Computed values

According to optB88-vdW//rev-vdW-DF2, the reaction HI* + Cl* → HCl* + I* on Ru(0001) precovered with 7.9 Cl per nm² (1.02 nm² cell) (remark: the same calculation in rev-vdW-DF2 missed its lab check on clean surfaces' barriers; an adsorbed state may be short-lived; the barrier may be too high, as the path starts above the reactants' lowest state) has an ETS − EIS, with the reactants adsorbed separately as the initial state of 0.99 eV.
According to rev-vdW-DF2, the reaction MoH2Cp2* + O* → MoH2(cyclo[CCHCHCHCH])(Cp)* + OH* on Mo(321) (remark: this method missed its lab check; a much lower path may exist) has an ETS − EIS, with the reactants adsorbed separately as the initial state of 2.18 eV.